RhCu3Al6 in P3m1, point defect In_Al (site 1 of 6), on 1 of 18 sublattice sites | LDA (remark: doubtful: it includes the strain energy of another functional's geometry) | ΔE_sub: 0.6 eV
Sc4Pd2AgIn in R-3m, (10-10) surface plane, 6.8 Å slab | r2SCAN+rVV10 (remark: doubtful: it includes the strain energy of another functional's geometry) | specific surface energy: 1.5 J m-2
HgZnS2 in Pna21, (010) surface, 11.9 Å film | HSE | mean NN distance: 2.359 Å | slab thickness d between the centres of the outermost atoms: 10.46 Å | shortest interatomic contact: 2.255 Å
SrNiCu2Ga4 in R-3m, (10-10) surface plane, 3.6 Å slab | GGA-PBEsol | specific surface energy: 1.2 J m-2
KNaTl2O2 in Cm, point defect Zn_Tl (site 1 of 2), on 1 of 12 sublattice sites | PET-OMat-S (machine-learned potential) | ΔE_sub: 0.0 eV
SnHg3S4 in I-42m, (100) surface, 6.0 Å film | r²SCAN | electron affinity: 4.1 eV
InGaAl3N5 in Cm, neutral Al vacancy (site 3 of 3), 30-atom cell | r2SCAN+rVV10 | theoretical largest gap near E_F: 1.316 eV | theoretical HOMO-LUMO gap: 0.386 eV
AgCu4Al3 in P3m1, (11-20) surface plane, 6.8 Å slab | HISS | theoretical energy gap: 0.0 eV
YSi3 in I4/mmm, point defect Mo_Y (site 2 of 2), with 25% molybdenum | MS-B86bl | density of states within about 0.4 eV of the Fermi energy: 0.384 states/eV per atom
Zr4NbZn3 in P4/mmm, Ta substituting for Nb, 1 in 4 | r²SCAN | ΔE_sub: 0.2 eV
LuVO4 in C2/c, point defect Ru_Lu, on 1 of 4 sublattice sites | vdW-DF-cx | theoretical HOMO-LUMO gap: 0.030 eV
Ir2S3 in Pbcn | PET-OMAD-S+D3(BJ) (machine-learned potential) | formation energy per atom: -0.6 eV atom⁻¹; vs expt.: formation enthalpy = -234 kJ/mol
Ti4InSnC2 in P-6m2 | r²SCAN | density of states within about 0.2 eV of the Fermi energy: 0.363 states/eV per atom
ZrMnZn4 in F-43m, neutral point defect O_i, 24-atom supercell | r2SCAN+rVV10 | density of states within about 0.4 eV of the Fermi energy: 0.473 states/eV per atom | spin polarisation in the vicinity of the Fermi level: -22.59 % | cell spin magnetic moment: 7.611 μ_B | highest spin moment of any atom: 3.631 μ_B
AuAg2 in P-62m, point defect Li_Au (site 1 of 2), on 1 of 9 sublattice sites | r²SCAN | ΔE_sub: -0.5 eV
HfFeP in Pnma, point defect S_P, on 1 of 8 sublattice sites | HSE | density of states within about 0.4 eV of the Fermi energy: 0.424 states/eV per atom
Mg3HfIn4 in C2/m, Sn substituting for In, 1 in 16 | GGA-PBEsol | unit cell dimension a: 6.284 Å | lattice constant b: 6.277 Å | c: 9.304 Å | average of the 12 shortest interatomic distances from the doping site: 3.138 Å | volume change per atom: 0.177 %
Y2AuSi2, (100)-cut slab, film thickness ~10 Å, plane indexed on the ordered lattice, La replacing the outermost Y atoms | BLYP | density of states within about 0.2 eV of the Fermi energy: 0.597 states/eV per atom
LiGeBiTe3 in P3m1, (11-20) surface plane, 6.4 Å slab | LDA | theoretical E_g (direct): 0.736 eV
Mo2C in I4/mcm | r²SCAN | density of states within about 0.4 eV of the Fermi energy: 0.578 states/eV per atom
Na2PbI4 in Cmmm | HSE | theoretical largest gap near E_F: 3.596 eV | theoretical HOMO-LUMO gap: 3.596 eV
MgHf2In3 in P4/mmm, (1 1 0) surface plane, 4.4 Å slab | GGA-PBEsol | density of states within about 0.2 eV of the Fermi energy: 1.066 states/eV per atom
LaRh2CoGa4 in R-3m, neutral Ga-on-La antisite, 32-atom cell, from the pure elements | r2SCAN+SOC (remark: doubtful: it includes the strain energy of another functional's geometry) | formation enthalpy: 3.6 eV
Ca2PdCu4Ge3 in P-4m2, neutral Ge vacancy (5-fold site), 30-atom cell, from the pure elements | r2SCAN+SOC (remark: doubtful: it includes the strain energy of another functional's geometry) | formation enthalpy: 1.1 eV
ordered Hf0.75Ti0.25Bi in Pmmn, neutral point defect Bi_Ti, 32-atom supercell | r2SCAN+D3(BJ) | average outward displacement of the defect's nearest neighbors: 0.164 Å | maximum host-atom displacement Δr_max: 0.304 Å
A15 Nb3Si in Pm-3n, Mn substituting for Si, 25% Mn | r2SCAN+SOC | density of states within about 0.4 eV of the Fermi energy: 0.856 states/eV per atom
ordered Ag3In0.25Al0.75 in P4/mmm, neutral point defect V_Ag (site 2 of 5), 32-atom supercell | TM (remark: doubtful) | density of states within about 0.4 eV of the Fermi energy: 0.337 states/eV per atom
Ti4Zn in I4/mmm, point defect Ta_Ti (next to 12 Ti), on 1 of 20 sublattice sites | GGA-PBEsol | ΔE_sub: 0.2 eV
LaTl5S4 in C2/m, (1 0 0) surface plane, 16.6 Å slab | HISS | theoretical E_g (direct): 1.970 eV
Ag2SnSe3 in Fdd2, (0 1 0) surface plane, 12.8 Å slab | HSE | IP: 5.8 eV
Sc2IrCoGa4 in Amm2, (0 1 0) surface plane, 4.1 Å slab | r²SCAN | work function Φ: 4.3 eV
GaAlAsSb in P1, neutral point defect As_Al (site 1 of 3), 36-atom supercell | GW (G0W0 from r2SCAN) (remark: doubtful: the step to a band edge, which was taken from another method's bands, may not hold here) | theoretical largest gap near E_F: 0.648 eV | theoretical HOMO-LUMO gap: 0.648 eV